Calculated properties

| compound | space group | functional | volume-normalised absorption cross-section of a small spherical particle in water over 400–700 nm [μm²/μm³] | volume-normalised absorption cross-section of a small spherical particle in water over 700–1350 nm [μm²/μm³] |
|---|---|---|---|---|
| Ti4C2Se | #63 | r2SCAN meta-GGA | 16 | 5.9 |
| La3Rh3Ga | #63 | r2SCAN meta-GGA | 14 | 5.7 |
| BaNi3Ge2 | P63/mmc | r2SCAN meta-GGA | 25 | 6.9 |
| Y3Rh2Pt | #123 | r2SCAN meta-GGA | 26 | 6.0 |
| SrAg2Al | R-3m | r2SCAN meta-GGA | 46 | 3.9 |
| Sr2RhGa6 | P-3m1 | r2SCAN meta-GGA | 19 | 3.4 |
| La4ZrP5 | #79 | r2SCAN+rVV10 | 12 | 3.8 |
| L10 TiGa | #123 | r2SCAN meta-GGA | 14 | 6.5 |
| Cs4PtH6 | #229 | r2SCAN+rVV10 | 7.9 | 19 |
| Ca2Ga3Ge | #25 | r2SCAN meta-GGA | 11 | 7.5 |
| Ti2Si | #194 | r2SCAN meta-GGA | 14 | 4.5 |
| Ni3IrGe4 | #6 | r2SCAN meta-GGA | 13 | 4.4 |